First-principles data

r²SCAN shifted to the HSE06 gap gives Ag3CuS2 (P1) a theoretical absorption onset energy minus bandgap of 0.60 eV, an optical absorption edge at 10 μm⁻¹ (direct transitions only) of 2.60 eV, a 589 nm absorption coefficient due to k-conserving transitions of 1.6 per μm and an ideal solar cell efficiency for a 0.5 μm thick absorber with direct absorption only of 13.8 %.
r²SCAN+rVV10 gives tetragonal ordered CsCdAs$_{0.5}$P$_{0.5}$ (P4mm) a CBM effective mass of 0.27 m0.
r2SCAN meta-GGA predicts that Pd2Au (I4/mmm) has a free-carrier plasma energy without interband screening of 5.90 eV, a lowest bare plasma energy over all polarisations of 5.65 eV, a position of the lowest plasmon resonance of 22.93 eV, a plasmonic figure of merit −ε′/ε″ at 633 nm of 0.63, a solar absorptance of an opaque sample of 30 % and a daylight transmittance of a 10 nm film of 26 %.
HSE06 hybrid DFT predicts that monoclinic MgV$_6$O$_{15}$ (Cm) has a theoretical single-spin-channel band gap of 3.61 eV.